DFT results

With PBEsol, we obtain for a (001)-oriented surface of Fe4Pd4Ni (I4/mmm) (3.6 Å thick film) a largest local magnetic moment (spin contribution) of 3.034 Bohr magnetons. Calculations on a (0001)-oriented surface of Pd3Ni (P63/mmc) (6.6 Å thick film) with PBEsol yield a surface energy of 1.69 J/m². With HISS, we obtain for a (101)-oriented surface of Pd5Zn4Al (P4/mmm) (9.0 Å thick film) a N(E) within ~0.2 eV of E_F of 0.305 states/eV per atom. Calculations on a (110) surface slab of PtAl (thickness ≈ 9 Å, In substituted for the outermost Al) with PBEsol yield a N(E) within ~0.2 eV of E_F of 0.475 states/eV per atom. With MACE-MPA-0 (machine-learned potential), we obtain for a Mn_Ni center in PdCo2NiGe2 (P3m1) (substitution level 1/6) a substitution energy E_sub of 0.14 eV. Calculations on the (311) surface of Pt3Al (Pm-3m) (7.0 Å film) with r²SCAN+rVV10 yield a surface energy of 2.37 J/m². Calculations on a sheet of Mn2CoO6 (P-31m) (1 layer) with r2SCAN yield a magnetization M of 0.78 μB/atom. Calculations on the (110) surface of Ba2Nb2O7 (C2/m) (18.6 Å film) with MACE-MPA-0 (machine-learned potential) yield a surface energy of 0.47 J/m². With PET-MAD-S 1.6 (machine-learned potential), we obtain for the (100) surface of SrRuPF (P4/nmm) (6.0 Å film) a surface energy of 1.36 J/m². With r2SCAN, we obtain for a Lu_Mo center (site 1 of 2) in MoN (P63/mmc) (substitution level 1/16) a unit-cell parameter a of 2.863 Å, a c-axis lattice parameter of 11.43 Å, a mean distance between the dopant and its 6 nearest neighbours of 2.284 Å and an atomic volume change ΔΩ/Ω_0 of 1.534 %. With r2SCAN, we obtain for a (110)-oriented surface of Ti6C5 (C2/m) (8.7 Å thick film) a N(E) within ~0.2 eV of E_F of 0.419 states/eV per atom. With LDA, we obtain for Au2Sn3 (R-3c) a N(E) within ~0.2 eV of E_F of 0.447 states/eV per atom. Calculations on GdY2Zn6Al6 (Fmmm) with PBEsol yield an average distance from Gd to its 16 nearest neighbors of 3.249 Å. With MACE-MPA-0+D3(BJ) (machine-learned potential), we obtain for a Pb_Al center in Ga3AlN2P2 (Amm2) (substitution level 1/4) a substitution energy E_sub of 2.79 eV. Calculations on the (11-20) surface of Ga3Al2P3Sb2 (R3m) (4.0 Å film) with r2SCAN yield a surface energy of 0.51 J/m². Calculations on an O_F center (site 1 of 3) in NiBF5 (C2/c) (substitution level 1/20) with PBEsol (remark: not the ground state) yield a total spin moment per cell of 9 Bohr magnetons and a largest local magnetic moment (spin contribution) of 1.749 Bohr magnetons.